Crystal & Symmetry & Theory & Result \\
\hline
GaIn$_2$Se$_4$Tl & #23 & r²SCAN + SOC & r²SCAN energy gap with spin-orbit interaction 0.31 eV \\
As$_3$Ba$_3$Ga & #64 & r²SCAN+rVV10 & E$_f$ -1.24 eV per atom \\
AsBTa$_2$ & #194 & DFT-r2SCAN & interband imaginary permittivity ε″ at 0.5 eV 48; interband imaginary permittivity ε″ at 0.75 eV 41; interband imaginary permittivity ε″ at 1 eV 38; interband imaginary permittivity ε″ at 1.25 eV 31; interband imaginary permittivity ε″ at 1.5 eV 26; interband imaginary permittivity ε″ at 2 eV 18 \\
Cr5Te6Se2 & C2/m & DFT-r2SCAN & number of 3d electrons per chromium atom in filled states 4.9; DOS-weighted average of E − E$_F$ over occupied Cr 3d states -2.04 eV; number of 5s electrons per tellurium atom in filled states 1.8; DOS-weighted average of E − E$_F$ over occupied Te 5s states -11.07 eV; number of 5p electrons per tellurium atom in filled states 4.4; DOS-weighted average of E − E$_F$ over occupied Te 5p states -2.67 eV \\
Cu$_3$Ge$_4$RhY$_2$ & #115 & DFT-r2SCAN & 4d-projected local density of states at the Fermi level per eV per yttrium atom 0.58; 4d-projected local density of states at the Fermi level per eV per rhodium atom 0.90; 3d-projected local density of states at the Fermi level per eV per copper atom 0.13; 4s-projected local density of states at the Fermi level per eV per germanium atom 0.060; 4p-projected local density of states at the Fermi level per eV per germanium atom 0.32 \\
Au$_5$CaSc$_4$ & #123 & DFT-r2SCAN & reflectivity at 450 nm 29 %; reflectivity at 550 nm 36 %; reflectivity at 633 nm 51 %; reflectivity at 650 nm 53 % \\
Ag5In & Cmmm & DFT-r2SCAN & Bader volume averaged over Ag sites 18.0 Å^3; Bader volume averaged over In sites 18.3 Å^3 \\
La2Au3Ga4Sn & P-4m2 & DFT-r2SCAN & number of 4s electrons per gallium atom in filled states 1.2; DOS-weighted average of E − E$_F$ over occupied Ga 4s states -6.64 eV; number of 4p electrons per gallium atom in filled states 2.3; DOS-weighted average of E − E$_F$ over occupied Ga 4p states -3.26 eV; number of 5s electrons per tin atom in filled states 1.3; DOS-weighted average of E − E$_F$ over occupied Sn 5s states -7.95 eV \\
BaO$_6$PtSr$_2$ & #14 & DFT-r2SCAN & density of states at the Fermi level with spin-orbit coupling 0.23 per eV per atom \\
Al$_7$Y$_3$Zn$_4$ & #12 & DFT-r2SCAN & 4d-projected local density of states at the Fermi level per eV per yttrium atom 0.84; 3d-projected local density of states at the Fermi level per eV per zinc atom 0.017; 3p-projected local density of states at the Fermi level per eV per aluminum atom 0.24 \\
CaGa$_6$Zn & #123 & DFT-r2SCAN & calculated density 5.68 g/cm3 \\
BaAcF5 & C2/c & DFT-r2SCAN & [10−1]-direction electron mass 0.54 mₑ; m$_e$* along b 0.59 mₑ; electron effective mass along a direction 17° from [101] 0.61 mₑ \\